DFT results

When CuP3O8 [C2/m, #12] is calculated with DFT-PBEsol, the calculated band-gap energy is 2.3 eV.

We ran DFT-PBEsol on the (001) surface of Ra2AuO3 [Immm] (20.1 Å film) and found that its mean density of states in a window of roughly ±0.2 eV centred on E_F is 0.070 states/eV per atom.